{"compound": "LiKO", "space_group": "I4/mmm", "method": "PBEsol", "CBM effective mass [mₑ]": 0.49}
{"compound": "SnPN3", "space_group": "Amm2", "method": "PBEsol", "CBM effective mass [mₑ]": 0.51}
{"compound": "Ca4PSbO", "space_group": "I4mm", "method": "PBEsol", "CBM effective mass [mₑ]": 0.24}
{"compound": "ordered BaZr0.5Ti0.5O3", "space_group": "P4/mmm", "method": "PBEsol", "remark": "doubtful", "CBM effective mass [mₑ]": 0.67}
{"compound": "InYSc2O6", "space_group": "R3", "method": "GLLB-SC", "CBM effective mass [mₑ]": 0.56}
{"compound": "MoCrCa2O8", "space_group": "I-4m2", "method": "r2SCAN", "remark": "doubtful", "CBM effective mass [mₑ]": 2.07}
{"compound": "ordered W0.5Mo0.5Te2", "space_group": "P-6m2", "method": "r2SCAN", "CBM effective mass [mₑ]": 0.48}
{"compound": "ordered ZnS0.2Se0.4Te0.4", "space_group": "R3m", "system": "uniaxial strain ∥ [11-20]: +2.4%, transverse dimensions constant", "method": "PBE+D3(BJ)", "remark": "doubtful: the gap is so narrow that the bands may be inverted", "CBM effective mass [mₑ]": 0.08}